DFT results

beta-mercuric chromate | r²SCAN+rVV10 | lowest exciton binding energy including phonon screening: 0.3078 eV | lowest-exciton radius r_exc including lattice polarization: 3.2 Å | relative decrease in lowest-exciton binding energy from ionic screening: 37 % | energy below which phonons contribute 90% of the ionic screening: 122 meV
Tl3BiF6 [R3] | r²SCAN+rVV10 | lowest exciton binding energy including phonon screening: 0.4094 eV | lowest-exciton radius r_exc including lattice polarization: 2.9 Å | relative decrease in lowest-exciton binding energy from ionic screening: 45 % | energy below which phonons contribute 90% of the ionic screening: 49 meV